Computed values

formula; space group; system; theory; result
CaPdSb; F-43m; -; r²SCAN; "minimum plasma frequency over polarization directions 4.68 eV; total solar absorptance of a smooth, flat surface 51 %; visible light transmittance of a film 200 nm thick 18 %"
TiNbCCl2; P3m1; wavelength: 633, thickness: 10; r²SCAN; "minimum plasma frequency over polarization directions 0.27 eV; reflectivity at 633 nm 36 %; plasmonic quality factor −ε1/ε2 at 633 nm 0.00; L* 64; a* (CIE 1976 L*a*b*) 5; b* value 5"
LiCu3S8; C2/m; -; r²SCAN; "minimum plasma frequency over polarization directions 3.78 eV; total solar absorptance of a smooth, flat surface 46 %; plasmonic quality factor −ε1/ε2 at 633 nm 1.11; reflectivity at 633 nm 49 %; visible light transmittance of a film 10 nm thick 88 %; 633 nm reflectivity contrast between light polarizations 42 points"
LiCu2Ge; Fm-3m; -; r²SCAN; "minimum plasma frequency over polarization directions 7.70 eV; total solar absorptance of a smooth, flat surface 29 %; plasmonic quality factor −ε1/ε2 at 633 nm 3.35; reflectivity at 633 nm 80 %; visible light transmittance of a film 10 nm thick 76 %; 633 nm reflectivity contrast between light polarizations 0 points"
ScNi; Pm-3m; wavelength: 555, thickness: 10; GGA-PBEsol; "minimum plasma frequency over polarization directions 6.46 eV; principal plasma energy ratio ħω_p,mid/ħω_p,max 1; reflectivity at 555 nm 38 %; plasmonic quality factor −ε1/ε2 at 555 nm 0.00; L* 68; a* (CIE 1976 L*a*b*) -1"
CsIr2Bi2; I4/mmm; wavelength: 560, thickness: 10; r²SCAN; "minimum plasma frequency over polarization directions 1.97 eV; principal plasma energy ratio ħω_p,mid/ħω_p,max 1; optical transmission window width above the lowest-energy plasmon 0.00 eV; reflectivity at 560 nm 43 %; plasmonic quality factor −ε1/ε2 at 560 nm 0.00; L* 70"
γ-MgAgSb; -; -; r²SCAN; "minimum plasma frequency over polarization directions 2.48 eV; total solar absorptance of a smooth, flat surface 57 %; plasmonic quality factor −ε1/ε2 at 250 nm 0.88; reflectivity at 250 nm 61 %; visible light transmittance of a film 10 nm thick 27 %; 250 nm reflectivity contrast between light polarizations 0 points"
Li5BaHg2; R-3m; wavelength: 555, thickness: 10; r²SCAN; "minimum plasma frequency over polarization directions 3.27 eV; principal plasma energy ratio ħω_p,mid/ħω_p,max 1; reflectivity at 555 nm 81 %; plasmonic quality factor −ε1/ε2 at 555 nm 2.45; L* 91; a* (CIE 1976 L*a*b*) -5"
Zr2CBr2 MXene; -; -; r²SCAN; "minimum plasma frequency over polarization directions 0.36 eV; total solar absorptance of a smooth, flat surface 55 %; plasmonic quality factor −ε1/ε2 at 633 nm 0.00; reflectivity at 633 nm 39 %; visible light transmittance of a film 10 nm thick 74 %"
Pd3Tl2S2; R-3m; -; r2SCAN+rVV10; minimum plasma frequency over polarization directions 2.85 eV
Li2Ag2Al; R-3m; -; r²SCAN; "minimum plasma frequency over polarization directions 6.36 eV; total solar absorptance of a smooth, flat surface 18 %; plasmonic quality factor −ε1/ε2 at 350 nm 0.00; reflectivity at 350 nm 29 %; visible light transmittance of a film 10 nm thick 48 %; 350 nm reflectivity contrast between light polarizations 6 points"
SrCu2As2; I4/mmm; -; r²SCAN; "minimum plasma frequency over polarization directions 4.67 eV; total solar absorptance of a smooth, flat surface 32 %; plasmonic quality factor −ε1/ε2 at 800 nm 3.06; reflectivity at 800 nm 69 %; visible light transmittance of a film 10 nm thick 60 %; 800 nm reflectivity contrast between light polarizations 66 points"
Zr3Tc2Zn; P-3m1; wavelength: 633, thickness: 10; GGA-PBE; "minimum plasma frequency over polarization directions 3.94 eV; reflectivity at 633 nm 58 %; plasmonic quality factor −ε1/ε2 at 633 nm 0.00; L* 81; a* (CIE 1976 L*a*b*) 1; b* value -1"
Pd2CuSn; I4/mmm; -; r²SCAN; "minimum plasma frequency over polarization directions 7.68 eV; principal plasma energy ratio ħω_p,mid/ħω_p,max 1"
half-Heusler MgNiSb; F-43m; wavelength: 250, thickness: 10; GGA-PBEsol; "minimum plasma frequency over polarization directions 5.90 eV; principal plasma energy ratio ħω_p,mid/ħω_p,max 1; reflectivity at 250 nm 40 %; plasmonic quality factor −ε1/ε2 at 250 nm 0.00; L* 57; a* (CIE 1976 L*a*b*) 12"
TaNbS6; Pm; wavelength: 633, thickness: 10; r²SCAN; "minimum plasma frequency over polarization directions 0.84 eV; optical transmission window width above the lowest-energy plasmon 0.00 eV; reflectivity at 633 nm 29 %; plasmonic quality factor −ε1/ε2 at 633 nm 0.00; L* 55; a* (CIE 1976 L*a*b*) 11"
Ca2Tl2N; P-3m1; wavelength: 633, thickness: 10; r2SCAN+rVV10; "minimum plasma frequency over polarization directions 0.34 eV; reflectivity at 633 nm 59 %; plasmonic quality factor −ε1/ε2 at 633 nm 0.00; L* 81; a* (CIE 1976 L*a*b*) -3; b* value 1"
AgSrO2; Cmcm; -; r2SCAN+rVV10; "minimum plasma frequency over polarization directions 0.17 eV; total solar absorptance of a smooth, flat surface 62 %; plasmonic quality factor −ε1/ε2 at 633 nm 0.00; reflectivity at 633 nm 43 %"
LiSrBi2Br; P4/nmm; -; r2SCAN+rVV10; "minimum plasma frequency over polarization directions 1.75 eV; total solar absorptance of a smooth, flat surface 26 %; plasmonic quality factor −ε1/ε2 at 633 nm 1.76; reflectivity at 633 nm 69 %; visible light transmittance of a film 10 nm thick 58 %; 633 nm reflectivity contrast between light polarizations 64 points"
CaNi2Si2; I4/mmm; wavelength: 633, thickness: 10; GGA-PBEsol; "minimum plasma frequency over polarization directions 5.41 eV; principal plasma energy ratio ħω_p,mid/ħω_p,max 1; reflectivity at 633 nm 51 %; plasmonic quality factor −ε1/ε2 at 633 nm 0.28; L* 73; a* (CIE 1976 L*a*b*) 3"
CdTaS2; P63/mmc; -; r2SCAN+rVV10; "minimum plasma frequency over polarization directions 2.90 eV; total solar absorptance of a smooth, flat surface 55 %; plasmonic quality factor −ε1/ε2 at 633 nm 0.00; reflectivity at 633 nm 21 %; visible light transmittance of a film 10 nm thick 61 %; 633 nm reflectivity contrast between light polarizations 5 points"
K6HCl3; P3m1; -; r²SCAN; "minimum plasma frequency over polarization directions 0.00 eV; total solar absorptance of a smooth, flat surface 59 %; plasmonic quality factor −ε1/ε2 at 633 nm 2.87; reflectivity at 633 nm 35 %; 633 nm reflectivity contrast between light polarizations 96 points"
CaTl2Pb; P4/mmm; wavelength: 532, thickness: 10; GGA-PBEsol; "minimum plasma frequency over polarization directions 7.32 eV; principal plasma energy ratio ħω_p,mid/ħω_p,max 1; reflectivity at 532 nm 80 %; plasmonic quality factor −ε1/ε2 at 532 nm 1.80; L* 92; a* (CIE 1976 L*a*b*) -1"
SrMg2Al2; I4/mmm; wavelength: 300, thickness: 10; GGA-PBEsol; "minimum plasma frequency over polarization directions 4.97 eV; reflectivity at 300 nm 75 %; plasmonic quality factor −ε1/ε2 at 300 nm 1.91; L* 85; a* (CIE 1976 L*a*b*) -2; b* value -3"
RbRh2H7; Cmmm; -; r2SCAN+rVV10; "minimum plasma frequency over polarization directions 2.12 eV; total solar absorptance of a smooth, flat surface 53 %; plasmonic quality factor −ε1/ε2 at 1064 nm 0.67; reflectivity at 1064 nm 54 %; visible light transmittance of a film 10 nm thick 63 %; 1064 nm reflectivity contrast between light polarizations 53 points"
LiCuSb; P63mc; -; r²SCAN; "minimum plasma frequency over polarization directions 5.40 eV; total solar absorptance of a smooth, flat surface 38 %; plasmonic quality factor −ε1/ε2 at 555 nm 1.72; reflectivity at 555 nm 60 %; visible light transmittance of a film 10 nm thick 73 %; 555 nm reflectivity contrast between light polarizations 28 points"
Sr2PtGaGe2; P3m1; wavelength: 633, thickness: 10; r2SCAN+rVV10; "minimum plasma frequency over polarization directions 1.05 eV; principal plasma energy ratio ħω_p,mid/ħω_p,max 1; reflectivity at 633 nm 49 %; plasmonic quality factor −ε1/ε2 at 633 nm 0.04; L* 70; a* (CIE 1976 L*a*b*) 3"
ordered NbSe0.5S1.5; P-3m1; wavelength: 633, thickness: 200; GGA-PBEsol; "minimum plasma frequency over polarization directions 2.47 eV; principal plasma energy ratio ħω_p,mid/ħω_p,max 1; reflectivity at 633 nm 42 %; plasmonic quality factor −ε1/ε2 at 633 nm 0.00; L* 65; a* (CIE 1976 L*a*b*) 7"
SrSnGe2; P4/mmm; wavelength: 532, thickness: 10; GGA-PBEsol; "minimum plasma frequency over polarization directions 5.98 eV; principal plasma energy ratio ħω_p,mid/ħω_p,max 1; reflectivity at 532 nm 80 %; plasmonic quality factor −ε1/ε2 at 532 nm 1.49; L* 92; a* (CIE 1976 L*a*b*) 0.00"
Ag6ClF2; P-3m1; -; r2SCAN+rVV10; "minimum plasma frequency over polarization directions 2.06 eV; total solar absorptance of a smooth, flat surface 50 %; plasmonic quality factor −ε1/ε2 at 633 nm 0.00; reflectivity at 633 nm 46 %"
Ra3BaPt2; R3m; wavelength: 633, thickness: 10; r²SCAN; "minimum plasma frequency over polarization directions 2.54 eV; principal plasma energy ratio ħω_p,mid/ħω_p,max 0.99; reflectivity at 633 nm 41 %; plasmonic quality factor −ε1/ε2 at 633 nm 0.21; L* 65; a* (CIE 1976 L*a*b*) 2"
YSeS; P4/nmm; -; r²SCAN; "minimum plasma frequency over polarization directions 0.95 eV; total solar absorptance of a smooth, flat surface 42 %; plasmonic quality factor −ε1/ε2 at 633 nm 1.01; reflectivity at 633 nm 66 %; visible light transmittance of a film 10 nm thick 86 %"